formula	case	method	remark	result
a-HfO2 (6.7 OH/nm²)	reaction O-H* + RuCpEt(CO)2 → O-Ru(C5H5)(CO)2* + C2H6 (RuCpEt(CO)2 = dicarbonyl(cyclopentadienyl)(ethyl)ruthenium), 1.19 nm² supercell, gas pressure 10 Pa	transition-state theory on r²SCAN+rVV10	this method missed its lab check on sticking probabilities; one patch of a glass that a learned potential made; with estimated vibrations	log10(ν / s⁻¹) of the reaction out of the adsorbed state at 250 °C 12.4; base-10 logarithm of the unimolecular rate constant from the adsorbed state in s⁻¹ at 250 °C -3.3
clean (0001) facet of Ru	reaction [C4H10O3P]H* + RuCp2 → [C4H10O3P]Ru(C5H5)* + CpH (RuCp2 = bis(cyclopentadienyl)ruthenium) at a full inhibitor layer of butylphosphonic acid (bound by BuPO3H2 → PC4H10O3* + ½ H2; 5.7 per nm²), 1.57 nm² supercell, gas pressure 10 Pa	transition-state theory on r²SCAN+rVV10	not checked against measurements; from a constrained structure, not a true saddle; the reference layer relaxed to a lower form; with estimated vibrations	log10(ν / s⁻¹) of the reaction out of the adsorbed state at 250 °C 12.1; base-10 logarithm of the unimolecular rate constant from the adsorbed state in s⁻¹ at 250 °C -62.5
clean (110) facet of W	reaction Mo(NMe2)4 → Mo(NMe2)3* + NMe2* (Mo(NMe2)4 = tetrakis(dimethylamido)molybdenum) at a full inhibitor layer of (dimethylamino)trimethylsilane (bound by SiMe3(NMe2) → SiC5H14N* + ½ H2; 2.0 per nm²), 1.48 nm² supercell, gas pressure 10 Pa	transition-state theory on r²SCAN+rVV10	not checked against measurements; the inhibitors move aside, over an unknown barrier; with estimated vibrations	log10(ν / s⁻¹) of the reaction out of the adsorbed state at 250 °C 8.6; base-10 logarithm of the unimolecular rate constant from the adsorbed state in s⁻¹ at 250 °C -13.4
clean (111) facet of Cu	reaction [C4H9S]* + SiH3(NiPr2) → NiPr2* + [C4H9S]SiH3 (SiH3(NiPr2) = (diisopropylamino)silane) at a full inhibitor layer of butanethiol (bound by BuSH → C4H9S* + ½ H2; 6.1 per nm²), 1.48 nm² supercell, gas pressure 10 Pa	transition-state theory on r²SCAN+rVV10	not checked against measurements; a surface atom is drawn up, over an unknown barrier; an inhibitor lifts off the surface, over an unknown barrier; from a constrained structure, not a true saddle; with estimated vibrations	log10(ν / s⁻¹) of the reaction out of the adsorbed state at 250 °C 12.4; base-10 logarithm of the unimolecular rate constant from the adsorbed state in s⁻¹ at 250 °C -25.0
a-SiO2 (4.1 OH/nm²)	reaction O-[C3H9Si]* + RuCp2 → O-Ru(C5H5)* + [C3H9Si]C5H5 (RuCp2 = bis(cyclopentadienyl)ruthenium) at a full inhibitor layer of (dimethylamino)trimethylsilane (bound by SiMe3(NMe2) + H* → SiC3H9* + C2H7N; 2.8 per nm²), less one molecule per cell,, 1.45 nm² supercell, gas pressure 10 Pa	transition-state theory on r²SCAN+rVV10	not checked against measurements; a higher saddle may lie on the way; an unconfirmed saddle; one patch of a glass that a learned potential made; the slab has a lower form; with estimated vibrations	log10(ν / s⁻¹) of the reaction out of the adsorbed state at 250 °C 11.6; base-10 logarithm of the unimolecular rate constant from the adsorbed state in s⁻¹ at 250 °C -26.0
β-phase Si3N4(0001) covered by 6.0 OH and 6.0 NH per nm²	reaction O-[C4H12NSi]* + MoO2Cl2 → O-MoOCl2(O[C4H12NSi])* at a full inhibitor layer of bis(dimethylamino)dimethylsilane (bound by SiMe2(NMe2)2 + H* → SiC4H12N* + C2H7N; 2.0 per nm²), 1.50 nm² supercell, gas pressure 10 Pa	transition-state theory on r²SCAN+rVV10	not checked against measurements; from a constrained structure, not a true saddle; the slab has a lower form; with estimated vibrations	log10(ν / s⁻¹) of the reaction out of the adsorbed state at 400 °C 13.2; base-10 logarithm of the unimolecular rate constant from the adsorbed state in s⁻¹ at 400 °C -5.5
bare TiN(100)	reaction Ru(tmm)(CO)3 → Ru(tmm)(CO)2* + CO* (Ru(tmm)(CO)3 = tricarbonyl(trimethylenemethane)ruthenium) at a full inhibitor layer of thiophene (bound by thiophene → C4H3S* + ½ H2; 3.9 per nm²), 1.78 nm² cell, gas at 10 Pa	transition-state theory on r²SCAN+rVV10	not checked against measurements; from a constrained structure, not a true saddle; its electronic state is in doubt; the top may be a constrained point on the way into the layer; with estimated vibrations	log10(ν / s⁻¹) of the reaction out of the adsorbed state at 250 °C 13.1; base-10 logarithm of the unimolecular rate constant from the adsorbed state in s⁻¹ at 250 °C -4.7
a-Al2O3 (7.2 OH/nm²)	reaction O-[C3H9Si]* + MoOF4 → O-MoOF3* + [C3H9Si]F at a full inhibitor layer of (dimethylamino)trimethylsilane (bound by SiMe3(NMe2) + H* → SiC3H9* + C2H7N; 2.7 per nm²), 1.11 nm² supercell, gas pressure 10 Pa	transition-state theory on r²SCAN+rVV10	not checked against measurements; an unconfirmed saddle; one patch of a glass that a learned potential made; the slab has a lower form; with estimated vibrations	log10(ν / s⁻¹) of the reaction out of the adsorbed state at 400 °C 11.9; base-10 logarithm of the unimolecular rate constant from the adsorbed state in s⁻¹ at 400 °C 4.6
clean (110) facet of Mo	reaction AlEt3 → AlEt2* + Et* (AlEt3 = triethylaluminium) at a full inhibitor layer of butanethiol (bound by BuSH → C4H9S* + ½ H2; 5.9 per nm²), less one molecule per cell,, 1.54 nm² supercell, gas pressure 10 Pa	transition-state theory on r²SCAN+rVV10	not checked against measurements; from a constrained structure, not a true saddle; the inhibitors move aside, over an unknown barrier; the top may be a constrained point on the way into the layer; with estimated vibrations	log10(ν / s⁻¹) of the reaction out of the adsorbed state at 250 °C 11.1; base-10 logarithm of the unimolecular rate constant from the adsorbed state in s⁻¹ at 250 °C -18.3